Computed values

We ran BLYP on orthorhombic Nb-Zn compound Nb₄Zn in Fmmm (cell parameters taken from Nb₄Au) and found that its electronic DOS in a window of about ±0.2 eV centered on the Fermi energy is 0.977 states/eV per atom.
When cubic PtPdSi₂ (platinum palladium silicide) in Fm3̄m is calculated with DFT-HSE06, the electronic DOS in a window of about ±0.2 eV centered on the Fermi energy is 0.239 states/eV per atom and the mean carrier speed at the Fermi energy is 11.63 10⁵ m/s.
We ran DFT-HSE06 on B8 aluminum arsenide and found that its electronic DOS in a window of about ±0.2 eV centered on the Fermi energy is 0.141 states/eV per atom.
When Au2Pb5 in R-3m is calculated with HISS+SOC, the electronic DOS in a window of about ±0.2 eV centered on the Fermi energy is 0.376 states/eV per atom.
We ran DFT-r2SCAN on TiFe3Cd2 in P4/mmm (remark: doubtful) and found that its electronic DOS in a window of about ±0.2 eV centered on the Fermi energy is 0.749 states/eV per atom, its spin polarisation near the Fermi level is -46.97 % and its maximum local spin moment is 3.064 μ_B.
We ran DFT-r2SCAN on tetragonal Pt-Co-Al compound Pt₂CoAl₃ in P4/mmm and found that its electronic DOS in a window of about ±0.2 eV centered on the Fermi energy is 0.478 states/eV per atom.
When HfVSb in I4/mmm is calculated with revTPSS, the electronic DOS in a window of about ±0.2 eV centered on the Fermi energy is 0.544 states/eV per atom.
When tetragonal Hf-Cr-Rh compound Hf₂CrRh in P4/mmm is calculated with DFT (LDA), the electronic DOS in a window of about ±0.2 eV centered on the Fermi energy is 0.851 states/eV per atom, the mean carrier speed at the Fermi energy is 2.946 10⁵ m/s and the maximum local spin moment is 0.000 μ_B.